Simulation summary

With DD-r2SCAN, we obtain for the $\mathrm{As_{B}}$-$\mathrm{H_{i}}$ associate in zinc-blende BAs (ground-state structure at each charge state q) (remark: not checked against measurements) a transition level ε(0/1-) measured from the VBM of 1.66 eV, a pressure coefficient of the energy separation from the VBM up to the (0/-1) level of 1 meV/GPa and a shift per unit pressure of the (0/-1) trap depth measured from the conduction band edge, E$_C$ − E$_T$ of -8 meV/GPa.
With GGA-PBEsol, we obtain for the perovskite modification of CaTiO$_3$ ((001) film at +3% biaxial strain, space group Pmn21, pseudocubic axes a ≤ b) (remark: the same calculation in r2SCAN+rVV10 missed its lab check; the cell is polar, so this may be a frozen ferroelectric's response; r2SCAN+rVV10 missed a lab check of how strain shifts anatase's soft mode) a soft-mode frequency (E ∥ a) of 213 1/cm, a soft-mode wavenumber along b of 213 1/cm, a soft-mode frequency ω$_s$ in the c direction of 150 1/cm, a soft-mode share of the a-axis lattice permittivity of 0.20, a fraction of the b-axis ionic permittivity due to the soft mode of 0.20 and a Δε$_{soft}$/ε$_{ion}$ along c of 0.22.
Calculations on polar orthorhombic (Pca21) HfO$_2$ with Ti on 9.38% of the cation sites (no applied stress, random alloy modelled by one Hf$_{29}$Ti$_3$O$_{64}$ SQS, single-domain, axis convention: 1 the longest axis, 3 parallel to P on the fluorite-referenced branch) with LDA (remark: not checked against measurements) yield an elastic tensor component C$_{44}$ of 92 GPa, an elastic tensor component C$_{55}$ of 94 GPa and an elastic tensor component C$_{66}$ of 139 GPa.
With r2SCAN+rVV10, we obtain for an adatom of Se on free-standing monolayer InSe (remark: the same atoms are lower as another defect; such values missed their lab check) a transition level ε(0/1-) measured from the VBM of 2.38 eV, a transition level ε(0/1-) measured down from the CBM of -0.31 eV and a (0/-1) charge transition level relative to the vacuum level of -3.89 eV.
With PBE0-D3(BJ)//ωB97X-D3(BJ), we obtain for the gas-phase dissociation HfCpCl → HfCp + Cl (remark: not checked against measurements; a ground state's spin is unsure) a BDE(0 K) of 5.47 eV.
With r²SCAN, we obtain for the $\mathrm{C_{O}}$-$\mathrm{Si_{Al}}$ associate in alpha-Al$_2$O$_3$ (charge -3, C1 symmetry, atom: the defect's C, with 1 Si and 3 Al as neighbours) a largest principal self-force constant with all other atoms frozen of 45.1 eV/Å², an intermediate principal value of the onsite force-constant tensor Φ$_{ii}$ (all other atoms clamped) of 33.6 eV/Å² and a lowest eigenvalue of the single-atom Hessian (all other atoms frozen) of 18.2 eV/Å².
Calculations on a pair of neutral Li and Al atoms in vacuum (lowest state found, E(AB) − E(A) − E(B)) with scalar-relativistic LDA (remark: not checked against measurements) yield an E$_{int}$ at R = 0.25 Å of 639.8 eV, an E$_{int}$ at R = 0.3 Å of 455.2 eV, an E$_{int}$ at R = 0.35 Å of 339.8 eV, an E$_{int}$ at R = 0.4 Å of 257.4 eV, an E$_{int}$ at R = 0.45 Å of 195.4 eV and an E$_{int}$ at R = 0.5 Å of 148.6 eV.
With HSE06-D3(BJ)//r2SCAN+rVV10 with a ωB97M-V cluster correction, we obtain for the etch step (*O)2SiCl2 + HCl(g) + H2O(g) → (*O)SiCl3 + *OH + H2O(g) (HCl breaking the Si-O back bond, with H2O as the proton's relay; once the site has reacted with 1 HCl) on amorphous SiO$_2$ with a surface OH concentration of 4.1 × 10¹⁴ cm⁻² (site: Si, initial bonds: O 1.60 Å, O 1.61 Å, Cl 2.02 Å, Cl 2.04 Å, bond broken: 1.61 Å, cell area: 1.45 nm²) (remark: r2SCAN+rVV10 missed its lab check on barriers; one patch of a glass that a learned potential made; one site of one small amorphous model; the surface is metastable, as it has a lower form) an E$_{act}$ (adsorbed reactants → TS) of 0.98 eV, a transition-state energy relative to the separated reactants of -0.10 eV, a reverse barrier from the adsorbed products of 0.48 eV and an overall activation energy (maximum energy rise from any state to any later state, desorption included) of 1.01 eV.
With r2SCAN on r2SCAN+rVV10 geometries, we obtain for a surface Ga atom (bonded to 4 O, and to O of the adsorbate; 2.4 Å below the adsorbate-free surface's top heavy atom) beside intact adsorbed acetic acid on a-InGaZnO$_4$ with OH coverage of 6.9 nm⁻² (coverage 0.86 × 10¹⁴ cm⁻²) (remark: one small patch, and a learned potential made the glass; the surface is metastable, as it has a lower form) a ground-state QTAIM charge of Ga of 1.94 e and a net Bader charge of the core-ionized gallium atom, core-hole charge included of 2.33 e.
Calculations on $\mathrm{Co_{i}}$ in tetragonal O2 Zr1 [P4$_2$/nmc] with r²SCAN (remark: a lower state may be missing) yield an on-site magnetic moment of Co in the 0 charge state, integrated over the PAW sphere of 1.30 μB.
Calculations on the gas-phase dissociative ionization e⁻ + Zr(NH2)(NMe2) → Zr(NMe2) + NH2⁺ + 2 e⁻ with ωB97M-V//ωB97X-D3(BJ) (remark: not checked against measurements; a ground state's spin is unsure; spin-contaminated) yield a thermochemical threshold at 0 K of 15.36 eV.
Calculations on the recoil ejection of F from the surface of Si(100)-(2×1), with one F on each dimer atom (kick 25° from the outward normal at a random open azimuth to the F atom, which has 1 F-Si bond to the surface and is outermost, 1.18 nm² cell at 0 K, one trajectory after a recoil of 7.344 eV) with r2SCAN molecular dynamics yield an increase in potential energy at t = 7.65 fs of 1.81 eV, an increase in potential energy at t = 15.52 fs of 3.42 eV, an increase in potential energy at t = 27.09 fs of 4.75 eV and an increase in potential energy at t = 44.11 fs of 5.73 eV.